PBEsol gives Ca5MgTe4S2 in C2/m (remark: doubtful: the cell and its end members may not have kept one structure) a mixing enthalpy with respect to C2/m Ca<sub>5</sub>MgS<sub>6</sub> and C2/m Ca<sub>5</sub>MgTe<sub>6</sub> of 49.15 meV per atom.